Calculated properties

Q: What does ωB97M-V/SMD//B3LYP-D4 give for the aqueous cleavage of the Sn-O bond of Sn(OH)2F-OSn(OH)3 (a cluster model of SnO2) by H2O2 (keeping its O-O bond) (3 further explicit waters, etchant at 1 mol/L, a path on which the metal first binds the new group) (remark: this method missed its lab check; the change with temperature is unreliable; the metal has fewer neighbors than in many solids, so may react far more easily than its film; the metal may hold too few waters; ωB97M-V's barriers on metals are below measured ones; forms with a further bridge, which can be much lower, were left out)?
A: The Δ‡G at 80 °C (greatest increase from the reactants or any preceding local minimum) is 50.8 kJ mol⁻¹ and the common logarithm of the transition-state theory (TST) rate per bond per second in 1 molar etchant at 80 °C is 5.3.

Q: What does DFT (r2SCAN) give for the 13 O atoms (those within 4 Å of the defect) at an O vacancy (charge +2; the missing O was bonded to 1 Ga and 2 Zn; nearest metals Zn at 1.9 Å, Ga at 2.4 Å, Zn at 2.4 Å, Ga at 2.7 Å and Zn at 2.8 Å) in amorphous Ga-Zn-O with Ga:Zn = 1:1 (remark: not checked against measurements; a learned potential made the glass; without the cell's charged background, about 0.2 eV higher per unit of positive charge)?
A: The average O 1s XPS binding-energy shift (initial-state approximation, referenced to the same atoms without the defect) is 0.22 eV.